Computed values

compound; space group; method; remark; result
Rh4CaSi3; P4/mmm; r2SCAN meta-GGA; -; resistivity × MFP, worst axis 14.8 ×10⁻¹⁶ Ω m²
SnIn2Au6; C2/m; r2SCAN meta-GGA; -; "Au 5d projected DOS at the Fermi level (states/eV per Au atom) 0.075; In 5s projected DOS at the Fermi level (states/eV per In atom) 0.11; In 5p projected DOS at the Fermi level (states/eV per In atom) 0.37; Sn 5s projected DOS at the Fermi level (states/eV per Sn atom) 0.11; Sn 5p projected DOS at the Fermi level (states/eV per Sn atom) 0.35"
W2HoCsO8; P-3m1; HSE06 hybrid DFT; 4f levels left out; "calculated E_g^dir 6.31 eV; calculated band gap including spin-orbit coupling 6.10 eV; calculated min. direct gap (incl. SOC) 6.19 eV"
GaPd3Y2Ge4; P-4m2; r2SCAN meta-GGA; -; "electron occupation of the 4d subshell per yttrium atom 2.0; centre of gravity of the occupied Y 4d states with respect to the Fermi energy -2.75 eV; electron occupation of the 4d subshell per palladium atom 9.2; centre of gravity of the occupied Pd 4d states with respect to the Fermi energy -3.90 eV; electron occupation of the 4s subshell per gallium atom 1.0; centre of gravity of the occupied Ga 4s states with respect to the Fermi energy -7.69 eV"